DFT results

Hf2Fe2RhPdAl2 (P-4m2) | PET-OMat-S (machine-learned potential) | lowest Γ-point phonon frequency excluding acoustic modes (imaginary reported as negative) 102.3 cm^-1
TiTaPt2AlCu3 (Pmm2) | MACE-MPA-0 (machine-learned potential) | lowest Γ-point phonon frequency excluding acoustic modes (imaginary reported as negative) 77.95 cm^-1
Cs2ScCl5 (cesium scandium chloride) (P4/mmm) | PET-OMAD-S (machine-learned potential) | lowest Γ-point phonon frequency excluding acoustic modes (imaginary reported as negative) 39.53 cm^-1
CF4 (C2/c) | vdW-DF2 | lowest Γ-point phonon frequency excluding acoustic modes (imaginary reported as negative) 43.88 cm^-1
Sc-Pt-Pd-Ga compound Sc2PtPdGa2 (P-6m2) | SevenNet-l3i5 (machine-learned potential) | lowest Γ-point phonon frequency excluding acoustic modes (imaginary reported as negative) -25.52 cm^-1
Ge3Si (P21/m), +1% biaxial strain in the (001) plane | PBEsol | lowest Γ-point phonon frequency excluding acoustic modes (imaginary reported as negative) 50.35 cm^-1
Mn4GeTe5 (R-3m) | PBEsol (remark: not the ground state) | lowest Γ-point phonon frequency excluding acoustic modes (imaginary reported as negative) 46.52 cm^-1
Nb-Pb compound Nb7Pb (I4/mmm) | MACE-MPA-0 (machine-learned potential) | lowest Γ-point phonon frequency excluding acoustic modes (imaginary reported as negative) 93.67 cm^-1